Simulation summary

Fe$_{3}$As (Pm$\bar{3}$n); DFT-r2SCAN; VRH Poisson's ratio: 0.293; longitudinal sound speed in the polycrystalline material: 5.308 km s⁻¹; S-wave velocity of the polycrystalline material: 2.871 km s⁻¹; θ$_{D}$ from elastic constants: 412.4 K
MgCu$_{3}$ (Pm$\bar{3}$m); DFT-r2SCAN; VRH Poisson's ratio: 0.315; longitudinal sound speed in the polycrystalline material: 5.037 km s⁻¹; S-wave velocity of the polycrystalline material: 2.616 km s⁻¹; θ$_{D}$ from elastic constants: 371.2 K